According to rev-vdW-DF2//r2SCAN+rVV10, the reaction Ti* + SiBr4(g) → [1 Si in Ti's place]* + TiBr4(g) at a top Ti atom (originally bonded to 5 O) on (110) face of rutile TiO2 without adsorbates (surface area of 1.15 nm² per cell) (remark: not checked against measurements; sensitive to the slab's thickness) has a reaction energy of the conversion of -0.55 eV.
According to r2SCAN+rVV10, the reaction Co* + TiF4(g) → [1 Ti in Co's place, with 2 F adsorbed]* + CoF2(g) at a top Co atom (originally bonded to 5 O) on clean CoO(100) (surface area of 1.42 nm² per cell) (remark: not checked against measurements) has a reaction energy of the conversion of 1.21 eV.